- Mn2AuC [No. 166], Mössbauer hyperfine parameters of 197Au: r²SCAN Au Mössbauer ΔEQ -1.50 mm/s, EFG Vzz (Au) -14.1 ×10²¹ V/m², ηQ(Au) 0.00
- Nb14MoIr [No. 123], Mössbauer hyperfine parameters of 193Ir: r²SCAN Ir Mössbauer ΔEQ 0.06 mm/s, EFG Vzz (Ir) 0.37 ×10²¹ V/m², ηQ(Ir) 0.00
- Pd6Cu2Au [Fmmm], 197Au Mössbauer spectrum: r²SCAN Au Mössbauer ΔEQ 0.53 mm/s, EFG Vzz (Au) 4.58 ×10²¹ V/m², ηQ(Au) 0.78
- BaNiAuGa2 [No. 129], Mössbauer hyperfine parameters of 197Au: r²SCAN Au Mössbauer ΔEQ -0.21 mm/s, EFG Vzz (Au) -2.00 ×10²¹ V/m², ηQ(Au) 0.00
- La6RuIr2 [No. 14], Mössbauer hyperfine parameters of 193Ir: r²SCAN Ir Mössbauer ΔEQ -3.34 mm/s, EFG Vzz (Ir) -21.6 ×10²¹ V/m², ηQ(Ir) 0.18
- Sr2AgAu [P21/m], 197Au Mössbauer spectrum: r²SCAN Au Mössbauer ΔEQ 1.40 mm/s, EFG Vzz (Au) 12.7 ×10²¹ V/m², ηQ(Au) 0.49
- PdPtAu [No. 12], Mössbauer hyperfine parameters of 197Au: r²SCAN Au Mössbauer ΔEQ -0.23 mm/s, EFG Vzz (Au) -1.94 ×10²¹ V/m², ηQ(Au) 0.82
- La2CuAu [No. 31], Mössbauer hyperfine parameters of 197Au: r²SCAN Au Mössbauer ΔEQ -2.51 mm/s, EFG Vzz (Au) -23.1 ×10²¹ V/m², ηQ(Au) 0.38